Simulation summary

When CoCu$_2$ in #139 (+1% biaxial strain in the (110) plane) is calculated with vdW-DF-cx, the net magnetic moment μ is 0.52 μ_B/atom.

When Li$_4$Mn$_3$ZnO$_8$ in #12 is calculated with PBE+U, the net magnetic moment μ is 0.69 μ_B/atom.

We ran PBE+U on rutile MnF$_2$ and found that its net magnetic moment μ is 0.00 μ_B/atom.

We ran LDA+U on EuHfP$_2$ in #166 (at 1.5 GPa) and found that its net magnetic moment μ is 1.72 μ_B/atom.